{"compound": "wurtzite GaN", "space_group": "P6₃mc", "system": "iridium interstitial defect (Irᵢ), charge +1, atom: Ga with 3 N at 1.88 to 2.12 Å and 1 Ir at 2.29 Å, 2.3 Å from the defect", "method": "r²SCAN", "ground-state Bader charge of Ga [e]": 1.43, "change in Ga Bader charge relative to the perfect crystal [e]": -0.18}
{"compound": "clean amorphous InGaZnO₄", "system": "surface Ga atom (bonded to 3 O, and to C of the adsorbate; 1.0 Å below the adsorbate-free surface's top heavy atom) beside reacted AlEt3 (split into C4H10Al (on O) and C2H5 (on Ga)), coverage 0.86 per nm²", "method": "r2SCAN on r2SCAN+rVV10 geometries", "remark": "one small patch, and a learned potential made the glass; other products may be lower", "Bader charge on Ga in the ground state [e]": 1.67, "Bader atomic charge q(Ga) in the core-hole final state, hole charge counted [e]": 2.00}
{"compound": "clean GaAs(110) slab", "system": "surface Ga atom (bonded to 3 As, and to O of the adsorbate; 0.5 Å below the adsorbate-free surface's top heavy atom; one of 2 alike) beside intact adsorbed MoO2Cl2, coverage 0.74 per nm²", "method": "r2SCAN on r2SCAN+rVV10 geometries", "Bader charge on Ga in the ground state [e]": 0.84, "Bader atomic charge q(Ga) in the core-hole final state, hole charge counted [e]": 0.81}
{"compound": "β-Ga2O3", "space_group": "C2/m", "system": "vacancy of O next to a vacancy of O, charge 0, on the O site with 3 Ga at 1.84 to 1.94 Å, atom: Ga with 3 O at 1.89 to 1.93 Å and 1 Ga at 2.49 Å, 1.6 Å from the defect", "method": "r²SCAN", "remark": "the vacancy's electrons may be shared out unevenly", "ground-state Bader charge of Ga [e]": 1.32, "change in Ga Bader charge relative to the perfect crystal [e]": -0.59}